Computed values

At the PBEsol level, GaGeSb (P-3m1, #164) shows a heat of formation of -0.01 eV per atom. According to HSE06, Al2NiPtIr2 (P4mm, #99) has a heat of formation of -0.68 eV per atom. According to PBEsol, SnHg2SiP4 (I-4, #82) has a heat of formation of -0.04 eV per atom. According to SevenNet-l3i5 (machine-learned potential), Mg4Co (I4/m) has a heat of formation of 0.07 eV per atom. At the r2SCAN level, Sr2Ag3In (Cm) shows a heat of formation of -0.35 eV per atom. At the SevenNet-l3i5 (machine-learned potential) level, Cs6OTe2 (P-3m1, #164) shows a heat of formation of -1.02 eV per atom. According to PBEsol+D3, Ag2K2Rb2AsP (Pm, #6) has a heat of formation of -0.32 eV per atom. According to r2SCAN-L, TlKCs2F4 (Cm, #8) has a heat of formation of -2.52 eV per atom. At the r2SCAN level, Zn2AcPAsN3 (Cm, #8) shows a heat of formation of -0.70 eV per atom. According to OFR2, TaScC2 (R3m, #160) has a heat of formation of -0.46 eV per atom. According to HSE06+D3(BJ), SnTeSe4 (C2/m, #12) has a heat of formation of -0.20 eV per atom. At the vdW-DF-C09 level, SnZn2AuCa (I4mm, #107) (remark: doubtful: it relaxed to a cell whose proportions differ from the given one's by over 8%) shows a heat of formation of -0.38 eV per atom.